Computed values

crystal; case; method; net spin on all the Fe atoms [electrons]; net spin on all the Ga atoms [electrons]; net spin on all the N atoms [electrons]; net spin on all the P atoms [electrons]
gallium(III) nitride; complex formed by N-site P and Ga-site Fe, charge -1, spin 2, about Cs symmetry; DD-PBE0 on HSE06 geometries; 3.48; 0.11; 0.34; 0.07